First-principles data

- a layer of atomic F on the Ni-terminated δ-Ni2Si(100) surface, axes b < a < c, 9.6 F atoms/nm²: BEEF-vdW on rescaled rev-vdW-DF2 geometries (remark: the same calculation in rev-vdW-DF2 missed its lab check on pure metals; the clean slab may be magnetic; the layer reconstructs the surface, and other reconstructions may be lower; metastable, as a structure with another adatom moved lies lower) mean adsorption energy per F atom (F taken from gaseous HF minus ½ H2, negative if exothermic) -0.62 eV